Simulation summary

At the rev-vdW-DF2 level, bond scission in adsorbed SiCl2F yielding SiCl2* + F* on the Si/Ti-terminated (131) plane of the C54 polymorph of TiSi2 (Miller indices for a < b < c) (remark: this method missed its lab check; no saddle, as the path falls straight to the products; further bonds break past the saddle) shows a peak energy of the proposed reaction pathway with respect to the adsorbed reactant of 0.20 eV.